Simulation summary

| compound | space group | method | remark | result | lab value |
|---|---|---|---|---|---|
| Mn4NiBi4 intermetallic | P4/mcc | r2SCAN | - | max. atomic moment 3.61 μB; saturation magnetization 0.00 T; absolute DOS spin polarization at EF 0.00 %; energy gain of the FM state over the most stable alternative spin configuration -16 meV per magnetic atom | - |
| TaSc23Te12S24 | Pmm2 | HSEsol | the magnetic order is undecided | max. atomic moment 0.76 μB; saturation magnetization 0.02 T | - |
| LaCo4B | P6/mmm | r2SCAN | - | max. atomic moment 1.93 μB; saturation magnetization 0.64 T; absolute DOS spin polarization at EF 42 % | saturation moment per atom = 0.533 μB (CeCo4B type) |
| HfGa31Sb32 (hafnium gallium antimonide) | P-43m | r2SCAN+rVV10 | the magnetic order is undecided | max. atomic moment 0.37 μB; saturation magnetization 0.01 T; energy gain of the FM state over the most stable alternative spin configuration 1 meV per magnetic atom | - |